Computed values

Task: estimate the rev-vdW-DF2 result for an ordered monolayer of the phosphonic acid C6H6F9O3P (R-PO(OH)2 → RPO3H* + ½ H2, R = 1H,1H,2H,2H-perfluorohexyl) on clean ruthenium (0001) surface (Γ = 3.17 molecules nm⁻², 2/cell) (remark: this kind of calculation missed its lab check; such changes were mostly too negative).
Answer: ΔWF upon coating -0.45 eV